First-principles data

ScTiZn2 (P4/mmm, No. 123)
functional: DFT-r2SCAN
(ρλ)_max (worst transport axis): 27.4 ×10⁻¹⁶ Ω m²

Nb4GeC2 (Cmcm, No. 63)
functional: DFT-r2SCAN
(ρλ)_max (worst transport axis): 23.1 ×10⁻¹⁶ Ω m²

LiYbCu2P2 (P-3m1, No. 164)
functional: DFT-r2SCAN
(ρλ)_max (worst transport axis): 19.7 ×10⁻¹⁶ Ω m²

Co2PuI8 (P-1, No. 2)
functional: r2SCAN+U+rVV10
(ρλ)_max (worst transport axis): 309 ×10⁻¹⁶ Ω m²
current spin polarization: 100 %

Ba3Zn2Sn3 (Cmcm, No. 63)
functional: DFT-r2SCAN
(ρλ)_max (worst transport axis): 948 ×10⁻¹⁶ Ω m²

Rh5ZnGa4 (P4/mmm, No. 123)
functional: DFT-r2SCAN
(ρλ)_max (worst transport axis): 23.5 ×10⁻¹⁶ Ω m²

Ta2V4Ge3N3 (C2/c, No. 15)
functional: DFT-r2SCAN
(ρλ)_max (worst transport axis): 31.9 ×10⁻¹⁶ Ω m²

FePdAu (Cmcm, No. 63)
functional: DFT-r2SCAN
(ρλ)_max (worst transport axis): 14.3 ×10⁻¹⁶ Ω m²
current spin polarization: 63 %